Sr2CdO3 in P-3m1 by LDA -> calculated lowest direct bandgap 2.286 eV
LuAlB2O6 in R-3 by MACE-MPA-0 (machine-learned potential) -> lowest ω_opt(Γ) (< 0 if imaginary) 136.8 1/cm
monoclinic Cd2GeO4 in C2/m by HSE06 -> lowest ω_opt(Γ) (< 0 if imaginary) 75.76 1/cm
tetragonal Lu2ZrInO in P4/mmm by PBEsol -> lowest ω_opt(Γ) (< 0 if imaginary) 110.9 1/cm
trigonal TiVBr6 in P-31m by optPBE-vdW -> net spin moment 0.00 μB per atom
tetragonal ZrSi2C3 in I-4m2 by HSE06 -> calculated lowest direct bandgap 1.070 eV
orthorhombic SrMgPdSn2 in F222 by r2SCAN+rVV10 -> electronic DOS in a window of about ±0.4 eV centered on the Fermi energy 0.413 states/eV per atom
trigonal MgGeN2 in P3m1 by AM05 -> Voigt–Reuss–Hill shear modulus 72.37 GPa, Hill Young's modulus EH 184.6 GPa, C11 250.0 GPa, C12 95.61 GPa, C13 65.69 GPa